Task: estimate the PBEsol on HSE06 geometries result for a pair made of a C-on-O substitution and a Cl-on-O substitution in monoclinic ZrO₂ (charge -2, spin 1/2, on the O site with 4 Zr at a mean 2.21 Å and the O site with 3 Zr at a mean 2.09 Å, about C1 symmetry, nucleus: Zr with 7 O at 2.06 to 2.28 Å, 3.11 Å from the atom with the most spin).
Answer: local spin population from Voronoi analysis 0.165 electrons

Task: estimate the harmonic transition-state theory on RPBE//rev-vdW-DF2 result for HI(ads) → H(ads) + I(ads) over Mo(110) at 1.7 nm⁻² C₆H₆ precoverage (1.75 nm² cell).
Answer: log10 of the rate constant of the forward reaction in s⁻¹ at 200 °C 12.4, log10 of the rate constant of the forward reaction in s⁻¹ at 300 °C 12.5, log10 of the rate constant of the forward reaction in s⁻¹ at 400 °C 12.6 and log10 of the reverse rate coefficient in s⁻¹ per surface site at 300 °C, for unit coverages of the reacting species -7.4

Task: estimate the rev-vdW-DF2//r2SCAN+rVV10 result for the etch step (*Ge)SiCl3 + HCl(g) → *GeH + SiCl4(g) (HCl breaking the last Si-Ge back bond) on (111) surface of germanium with every outermost atom terminated by a single hydrogen atom (1.25 nm² cell) (remark: not checked against measurements).
Answer: energy change on adsorption of the intact reactant (negative if bound) -0.19 eV, ΣE(isolated products) − ΣE(isolated reactants) -0.19 eV, reaction energy before product desorption (relative to isolated reactants) -0.47 eV and desorption energy of the gas-phase product 0.28 eV

Q: What does harmonic transition-state theory on RPBE//rev-vdW-DF2 give for the elementary step SiI₃CH₃* → CH₃* + SiI₃* on Ti₅Si₃(0001) with mixed Si/Ti termination (remark: the program warned about an electronic state; it probably has a faster way to split; only an estimate, as no saddle converged; further bonds break past the saddle)?
A: The log10 of the rate constant of the forward reaction in s⁻¹ at 200 °C is 5.5, the log10 of the rate constant of the forward reaction in s⁻¹ at 300 °C is 7.0, the log10 of the rate constant of the forward reaction in s⁻¹ at 400 °C is 8.0, the log10 of the reverse rate coefficient in s⁻¹ per surface site at 300 °C, for unit coverages of the reacting species is -10.2 and the common logarithm of the reaction probability per molecule striking the surface from the gas at 300 °C is -7.7.